Computed values

Within r2SCAN+D4, hexagonal BN is found to have a magnetic moment per atom of 0.0 μB per atom.

AgLa4Na3Te8 [R-3m, rhombohedral] (no spin) was studied in r2SCAN+rVV10, where its crystal density equals 5.45 g/cc and its cohesive energy of the solid equals 4.21 eV atom⁻¹.

Within r2SCAN meta-GGA, interstitial H in chalcopyrite MgSiP2 [I-42d] is found to have a binding energy (BE) of one additional H atom of -1.68 eV, a relaxation volume of one H interstitial of 14.5 Å3 and a ΔM_tot of the cell on adding one H atom of 1 μ_B.

Within r2SCAN+rVV10, K5H(CN2)2 [P4/ncc, tetragonal] is found to have a self-trapping energy for holes of 0.55 eV and a STH level depth of 1.31 eV.

Au3PdY2 [P4mm, tetragonal] was studied in DFT-LDA, where its heat of formation equals -0.9 eV atom⁻¹.

Ta4Hf2C5 [C2, monoclinic] was studied in r2SCAN meta-GGA, where its V/N equals 12 Å^3/atom.

Within r2SCAN meta-GGA, Zr9Hf3O4 (01-15) [R32, rhombohedral] is found to have a specific surface energy of 2.1 J m⁻².

ScCsTe2 (101) [I4/mcm, tetragonal] was studied in r2SCAN meta-GGA, where its specific surface energy equals 0.2 J m⁻².